DFT results

Formula	Symmetry	System	Method	Remark	Result
Li2TaSbO6	R3	(0001)-plane biaxial strain: -1%	PET-OMAD-S (machine-learned potential)	-	volume per atom 10 A^3/atom
LaLuAl2O6	I-42m	+1.2% [001] uniaxial strain	PET-OMAD-S (machine-learned potential)	-	volume per atom 11 A^3/atom
bismuth nickelate (BiNiO3)	R3c	-	SevenNet-l3i5 (machine-learned potential)	doubtful: it relaxed to a cell whose proportions differ from the given one's by over 8%	frequency of the lowest Γ-point optical mode (negative values denote imaginary frequencies) -437.7 cm^-1
CaSrSn2O6	Fm-3m	-	MACE-MPA-0 (machine-learned potential)	-	B0 146 GPa
PbSn4S5	I4/mmm	(001)-plane biaxial strain: -0.8%	WC	-	strain energy 1.720 meV atom⁻¹; mean in-plane stress (negative in compression) -1.421 GPa
InGaAl2O6	Pm	-	DFT-PBEsol	-	a-axis lattice constant 4.139 Å; lattice constant b 3.203 Å; lattice constant c 10.21 Å; calculated density 4.106 g/cm^3; average nearest-neighbor distance 1.814 Å; lattice parameter β (conventional cell) 90.93 deg
SrFeSO2	P4/mmm	-	PET-OMat-S (machine-learned potential)	-	elastic tensor component C44 17.86 GPa; Poisson's ratio from the Hill-averaged bulk and shear moduli 0.308; polycrystalline P-wave velocity 5.490 km s⁻¹; transverse elastic wave velocity in the polycrystal 2.892 km s⁻¹; elastic-constant Debye temperature TD 386.2 K
ordered MoS0.25Se0.25Te1.5	Pm	+0.75% [010] uniaxial strain	rev-vdW-DF2	-	calculated Eg^dir 0.833 eV
Ta2IrAl	Pmmm	-	DFT-PBE	-	volume per atom 16 A^3/atom
GeSc2Te4	-	sheet, +2.4% biaxial strain in its plane	rev-vdW-DF2	doubtful	work function Φ 5.0 eV
ordered W0.5Mo0.5PI	Pmc21	at a pressure of 4 GPa	rev-vdW-DF2	-	volume per atom 21 A^3/atom
GeCSi2O8	C2	-	DFT-r2SCAN	-	electron effective mass m* 0.60 mₑ
TaNbS5	I4mm	-	DFT-r2SCAN	doubtful: it includes the strain energy of another functional's geometry	ΔHf -0.6 eV atom⁻¹
orthorhombic zinc silicon nitride	Pna21	at a pressure of 15 GPa	DFT-r2SCAN	doubtful	hole effective mass mh* harmonically averaged over directions 1.194 mₑ
ThPd4Al8	I4/mmm	-	DFT-r2SCAN	-	B0 136 GPa
ordered Hg0.5Cd0.5S	Cm	at the lattice parameters of HgZnS2	DFT-PBE	-	calculated bandgap energy 0.4 eV